{"formula": "triclinic Cl11PW4", "sg": "P1", "xc": "r²SCAN+U+rVV10", "average atomic basin volume of tungsten from Bader analysis [Å3]": 14.5, "average atomic basin volume of phosphorus from Bader analysis [Å3]": 16.8, "average atomic basin volume of chlorine from Bader analysis [Å3]": 28.6}